Formula	Symmetry	System	Functional	¹⁷O A_iso [MHz]	Anisotropic ¹⁷O hyperfine coupling constant b (A∥ = a + 2b) [MHz]	Nuclear quadrupole coupling constant of ¹⁷O [MHz]	EFG asymmetry (Vxx − Vyy)/Vzz	Local spin population from Voronoi analysis [electrons]	Atomic p spin population ρp (PAW sphere) [electrons]
wurtzite ZnO	P63mc	Cu on Zn's site next to S on O's site, charge 0, spin 1/2, about Cs symmetry, nucleus: O with 4 Zn at 1.96 to 1.98 Å, 5.33 Å from the atom with the most spin, mean of 2 alike	HSE06	-2.75	-0.69	0.73	0.75	0.004	0.003